## hydroxylated monoclinic ZrO2(001), with 7.5 bridging OH per nm², after replacing 5.6 OH per nm² by Br, 1.07 nm² cell
r²SCAN+rVV10 results
remark: from a provisional projection
⟨ICOHP⟩ of intact Zr–O back bonds, before modification, surface Zr sites taking up 1 added Br: -4.14 eV
mean ICOHP of the intact Zr–O back bonds after modification, for surface Zr bonded to 1 added Br: -4.51 eV

## α-Al2O3(1-102) following HF adsorption on the bare surface to θ = 0.8 nm⁻², 1.22 nm² supercell
r²SCAN+rVV10 results
remark: from a provisional projection
⟨ICOHP⟩ of intact Al–O back bonds, before modification, surface Al sites taking up 1 added F: -5.00 eV
mean ICOHP of the intact Al–O back bonds after modification, for surface Al bonded to 1 added F: -3.98 eV

## restructured a-Ta2O5 with OH groups after adsorption of 6.3 HCl molecules per nm², 1.27 nm² supercell
r²SCAN+rVV10 results
remark: a rebuilt layer, which a real surface needn't reach; from a provisional projection; one patch of a glass that a learned potential made; the starting surface has a lower form
⟨ICOHP⟩ of intact Ta–O back bonds, before modification, surface Ta sites taking up 1 added Cl: -6.74 eV
mean ICOHP of the intact Ta–O back bonds after modification, for surface Ta bonded to 1 added Cl: -6.33 eV

## surface formed by adsorbing HBr on bare Cu2O(111) at an areal density of 7.3 nm⁻², 1.24 nm² supercell
r²SCAN+rVV10 results
remark: a rebuilt layer, which a real surface needn't reach; from a provisional projection
average ICOHP of uncleaved copper–oxygen back bonds before the surface is modified (raised surface Cu with 3 added Br attached): -3.28 eV
mean post-modification ICOHP of the unbroken back bonds to oxygen for a lifted surface copper atom bonded to 3 of the added bromine atoms: -1.33 eV

## SrO-terminated tetragonal SrTiO3(001), initially bare, with 2.5 O per nm² each replaced by 2 Br, 1.21 nm² supercell
r²SCAN+rVV10 results
remark: a rebuilt layer, which a real surface needn't reach; from a provisional projection
average ICOHP of uncleaved strontium–oxygen back bonds before the surface is modified (raised surface Sr with 4 added Br attached): -0.74 eV
mean post-modification ICOHP of the unbroken back bonds to oxygen for a lifted surface strontium atom bonded to 4 of the added bromine atoms: -1.04 eV

## initially bare rutile SnO2(110) surface at HF coverage of 2.3 nm⁻², 1.29 nm² supercell
r²SCAN+rVV10 results
remark: from a provisional projection; sensitive to the slab's thickness
⟨ICOHP⟩ of intact Sn–O back bonds, before modification, surface Sn sites taking up 1 added F: -5.00 eV
mean ICOHP of the intact Sn–O back bonds after modification, for surface Sn bonded to 1 added F: -4.43 eV